the gas-phase reaction AuMe(CO) → AuMe + CO was studied in a collision-limit estimate on r2SCAN-D4//PBE0-D3(BJ) (remark: not checked against measurements), where its log10 of an upper bound on the high-pressure rate constant in s⁻¹ (200 °C) equals -0.3, its log10 of an upper bound on the high-pressure rate constant in s⁻¹ (300 °C) equals 2.8 and its log10 of an upper bound on the high-pressure rate constant in s⁻¹ (400 °C) equals 5.0.

Within harmonic transition-state theory on RPBE//rev-vdW-DF2, the reaction Hacac* → acac* + H* on Al/Co-terminated CoAl(110) (Hacac: acetylacetone (enol), acac: acetylacetonate) (remark: the reactant is unbound in this method, so this means little) is found to have a log10 of the forward rate constant in s⁻¹ (200 °C) of 11.6, a log10 of the forward rate constant in s⁻¹ (300 °C) of 11.8 and a log10 of the forward rate constant in s⁻¹ (400 °C) of 12.0.

Nb on Hf's site in a stack of monoclinic HfO2(010) between TiN(001) electrodes with 3.7 more O per nm² (interface 1, 2.9 Å from the electrode's outermost plane, site with 6 O neighbours, 9.4×10¹³ per cm²) was studied in hybrid DFT (HSE06) (remark: one site in one model; a hybrid's energy for a metal is a doubtful reference; not checked against measurements), where its formation energy at the electrode's Fermi level (against bcc Nb and hcp Hf) equals 2.87 eV.

the gas-phase dissociation SnMe2I⁺ → SnMe2 + I⁺ was studied in ωB97M-V//ωB97X-D3(BJ) (remark: not checked against measurements), where its dissociation energy at 0 K equals 5.26 eV.

Ni_i in baddeleyite-type hafnium(IV) oxide (charge +3, spin 1/2, about C1 symmetry, nucleus: Ni with 4 O at 1.83 Å and 2 Hf at 2.56 to 2.61 Å, part of the defect and with the most spin) was studied in DD-PBE0 on HSE06 geometries (remark: not checked against measurements), where its quadrupole coupling eQVzz/h of ⁶¹Ni equals 44.3 MHz.

Within r2SCAN+rVV10, wurtzite AlN alloyed with Mg and Hf at 8.33% and 8.33% of the cation sites, respectively ((0001) film, -2% epitaxial strain, one Al40Mg4Hf4N48 SQS supercell) is found to have a mean Born effective charge of Al (perpendicular to c) of 2.55 e, a mean Born effective charge of Al (along c) of 2.70 e, a mean Born effective charge of Mg (perpendicular to c) of 1.83 e, a mean Born effective charge of Mg (along c) of 2.03 e, a mean Born effective charge of Hf (perpendicular to c) of 3.55 e and a mean Born effective charge of Hf (along c) of 3.92 e.

one W atom filling a single Mo vacancy 2.4 Å beneath the Si-terminated (110) facet of Mo3Si was studied in r2SCAN+rVV10 on rescaled rev-vdW-DF2 geometries (remark: the same calculation in rev-vdW-DF2 missed its lab check on pure metals), where its substitution energy (W taken from solid W, Mo returned to solid Mo) equals 0.31 eV and its segregation energy (from the like site 4.1 Å deep, negative if this site is favored) equals -0.06 eV.

a 6-atom Ni cluster on θ-TaN(0001), with a full layer of NH in the places of the next N was studied in DFT-PBEsol (remark: an idealized termination; the same calculation in r2SCAN+rVV10 missed its lab check; reactions weren't searched for, so a lower one may exist), where its energy of a form that breaks surface bonds, relative to the lowest intact form equals -1.81 eV.